Q: What does HISS give for Sb2InSn in No. 123 (-3% (001) biaxial strain) (remark: doubtful: the k-mesh, or the interpolation on it, may be too coarse)?
A: The N(E) within ~0.2 eV of EF is 0.421 states/eV per atom and the ⟨vF⟩ is 9.634 10⁵ m/s.

Q: What does PBEsol give for MgHfYAg in No. 99?
A: The N(E) within ~0.2 eV of EF is 1.030 states/eV per atom and the ⟨vF⟩ is 2.704 10⁵ m/s.

Task: estimate the TPSS result for ordered Ta0.25Nb0.75As0.25P0.75 in No. 8 (-4.5% biaxial strain in (001), no Poisson relaxation).
Answer: N(E) within ~0.2 eV of EF 0.127 states/eV per atom

Task: estimate the MGGAC result for TiRh4Zn2Ge in P4/mmm.
Answer: N(E) within ~0.2 eV of EF 0.289 states/eV per atom

Task: estimate the r2SCAN+D4 result for Al3N2As in I-4m2 (+1.5% biaxial strain in the (001) plane, other dimensions held).
Answer: N(E) within ~0.2 eV of EF 0.040 states/eV per atom

Task: estimate the HSE06 result for BaRhRuSn2 in No. 129 (remark: doubtful: the k-mesh, or the interpolation on it, may be too coarse).
Answer: N(E) within ~0.2 eV of EF 0.501 states/eV per atom

Task: estimate the rVV10 result for HfRh4In2Si in No. 123 (+2% (001) biaxial strain).
Answer: N(E) within ~0.2 eV of EF 0.627 states/eV per atom

Task: estimate the HSE06 result for Fe2NiZnN in P4/mmm.
Answer: N(E) within ~0.2 eV of EF 0.244 states/eV per atom, spin polarisation in the vicinity of the Fermi level -69.19 % and largest atomic spin magnetic moment 2.793 Bohr magnetons

Q: What does LDA give for GaCoF6 in No. 148 (remark: doubtful: the average over energy may be far from the value at the Fermi level itself, and can even change the other way)?
A: The N(E) within ~0.2 eV of EF is 0.905 states/eV per atom.

Task: estimate the LDA result for half-Heusler LiInGe.
Answer: N(E) within ~0.2 eV of EF 0.044 states/eV per atom

Q: What does BLYP give for CdLaAu2Zn2 in P-3m1 (+0.75% uniaxial strain along [11-20])?
A: The N(E) within ~0.2 eV of EF is 0.540 states/eV per atom.

Q: What does vdW-DF3-opt2 give for Ti2Rh in I4/mmm?
A: The N(E) within ~0.2 eV of EF is 0.489 states/eV per atom and the ⟨vF⟩ is 4.011 10⁵ m/s.

Q: What does PBEsol give for GdZrSb in No. 139?
A: The N(E) within ~0.2 eV of EF is 0.992 states/eV per atom, the spin polarisation in the vicinity of the Fermi level is -26.50 % and the largest atomic spin magnetic moment is 6.920 Bohr magnetons.

Q: What does PBEsol give for SrPdS2O in No. 63?
A: The N(E) within ~0.2 eV of EF is 0.482 states/eV per atom.

Task: estimate the revTPSS result for Ti2Ag3 in No. 129.
Answer: N(E) within ~0.2 eV of EF 0.501 states/eV per atom, spin polarisation in the vicinity of the Fermi level 7.37 % and largest atomic spin magnetic moment 0.523 Bohr magnetons

Task: estimate the rMS-RPBEl result for V2Ru in I4/mmm.
Answer: N(E) within ~0.2 eV of EF 0.714 states/eV per atom and ⟨vF⟩ 4.187 10⁵ m/s

Task: estimate the HSE06 result for Sc2PdSb3 in P-4m2 (+1.5% biaxial strain in the (001) plane, other dimensions held).
Answer: N(E) within ~0.2 eV of EF 0.439 states/eV per atom

Task: estimate the PBEsol+SOC result for Zr2Ge in No. 129.
Answer: N(E) within ~0.2 eV of EF 0.660 states/eV per atom

Task: estimate the HSE06 result for HfTiNbGa in P4mm.
Answer: N(E) within ~0.2 eV of EF 0.801 states/eV per atom, ⟨vF⟩ 4.020 10⁵ m/s, shear modulus (VRH average) 37.93 GPa, Young's modulus E in the Hill approximation 103.3 GPa, elastic stiffness c11 152.5 GPa and elastic stiffness c12 138.4 GPa

Task: estimate the HSE06 result for TaRu4Al3 in P4/mmm.
Answer: N(E) within ~0.2 eV of EF 0.306 states/eV per atom, shear modulus (VRH average) 133.7 GPa, Young's modulus E in the Hill approximation 339.5 GPa, elastic stiffness c11 437.3 GPa, elastic stiffness c12 152.8 GPa and elastic stiffness c13 142.6 GPa

Task: estimate the MS-B86bl result for Hf2ZrSe4Te2 in Cm (on the lattice of Hf2TiSe4Te2).
Answer: N(E) within ~0.2 eV of EF 0.173 states/eV per atom

Q: What does PBEsol give for NbAl8 in No. 139?
A: The N(E) within ~0.2 eV of EF is 0.590 states/eV per atom.

Task: estimate the TPSS result for V4WIr5 in No. 123.
Answer: N(E) within ~0.2 eV of EF 0.972 states/eV per atom

Task: estimate the BEEF-vdW result for BaIr2Sn5 in No. 71.
Answer: N(E) within ~0.2 eV of EF 0.417 states/eV per atom

Q: What does optB88-vdW give for TiVGe4 in No. 22?
A: The N(E) within ~0.2 eV of EF is 0.461 states/eV per atom.

Task: estimate the AM05 result for Mo4VN4 in I4/m.
Answer: N(E) within ~0.2 eV of EF 0.443 states/eV per atom

Q: What does PBEsol give for HfPd8 in No. 139 (+1% uniaxial strain parallel to [001])?
A: The N(E) within ~0.2 eV of EF is 0.958 states/eV per atom, the E(ε) − E(0) is 0.634 meV atom⁻¹ and the longitudinal stress in uniaxial tension (+) or compression (−) is 1.133 GPa.

Task: estimate the PBEsol result for FrHgCu2S2 in C2/m (on the lattice of FrAuCu2S2).
Answer: N(E) within ~0.2 eV of EF 0.453 states/eV per atom, shear modulus (VRH average) 6.42 GPa, Young's modulus E in the Hill approximation 16.93 GPa, ν_VRH 0.318, longitudinal wave speed cL in a polycrystal 1.988 km/s and vt (polycrystal) 1.027 km/s

Task: estimate the r2SCAN-L result for NbAg4 in No. 166.
Answer: N(E) within ~0.2 eV of EF 0.526 states/eV per atom

Q: What does r2SCAN+rVV10 give for Al4GaN4As in I-4m2?
A: The N(E) within ~0.2 eV of EF is 0.101 states/eV per atom.

Q: What does LDA give for Be5Fe in No. 216 (-1.5% uniaxial strain parallel to [001])?
A: The N(E) within ~0.2 eV of EF is 0.554 states/eV per atom, the spin polarisation in the vicinity of the Fermi level is -34.46 %, the largest atomic spin magnetic moment is 0.980 Bohr magnetons, the MAE (positive for easy axis) is -0.002 meV atom⁻¹, the magnetocrystalline anisotropy energy per unit volume (positive values favor an easy axis) is -0.048 MJ/m³ and the orbital magnetic moment of the most magnetic element is 0.094 Bohr magnetons.

Task: estimate the HSE06 result for B2 CoFe in No. 221 (+4.5% biaxial strain in (110), no Poisson relaxation).
Answer: N(E) within ~0.2 eV of EF 0.133 states/eV per atom, spin polarisation in the vicinity of the Fermi level 82.58 % and largest atomic spin magnetic moment 3.363 Bohr magnetons
When unstrained Fe0.5Co0.5 (B2, Pm-3m) is measured, the ordered moment is 3 μB (for Fe, ordered alloy, approximate value, polarised neutron diffraction).